Computed values

PBE gives a vanadium-on-rhenium substitution in MoReO6 (P4/nmm) (sublattice concentration 1/4) (remark: doubtful) an energy of substitution of -1.1 eV.